* Ge₂PbSi (C2/m, monoclinic), lattice parameters set to SnSiGe₂ values: PET-OMAD-S (machine-learned potential) (remark: without LO-TO splitting) highest-frequency Γ mode without LO–TO splitting 380 1/cm
* AlOZr₂ (P6₃/mmc, hexagonal): PBEsol c33 235.0 GPa, c44 100.2 GPa, Voigt-Reuss-Hill Poisson ratio ν_VRH 0.276, longitudinal acoustic velocity (polycrystalline average) 6.532 km/s, transverse wave speed c_T in a polycrystalline solid 3.635 km/s, Debye temperature (elastic) 481.1 K
* ordered Sc₀.₅Al₀.₅N (P2/m, monoclinic): PBEsol (remark: without LO-TO splitting) highest-frequency Γ mode without LO–TO splitting 750 1/cm
* Hf₈Pd (I4/mmm, tetragonal), pressurized to 3 GPa: SevenNet-l3i5 (machine-learned potential) (remark: without LO-TO splitting) highest-frequency Γ mode without LO–TO splitting 124 1/cm